First-principles data

Compound	Symmetry	System	Method	Result
ScTaRu2 (110)	Fm-3m	4.4 Å thick	DFT-LDA	vacuum work function 4.0 eV
ScAlN2	C2/m	substitutional Ge impurity at the Al site (site 2 of 2), 1 of 6 replaced	DFT (PBE)	substitutional energy 3.8 eV